Calculated properties

W4PtCuAl10 [Fmmm], Zn substituting for Al (next to 6 Al, 1 Cu, 1 Pt and 4 W), 1 in 20 by HSE => D(E) averaged from about 0.4 eV below to about 0.4 eV above E_F 0.282 states/eV per atom
hexagonal Mo2Ir3Rh3 [No. 187] by r²SCAN => D(E) averaged from about 0.4 eV below to about 0.4 eV above E_F 0.710 states/eV per atom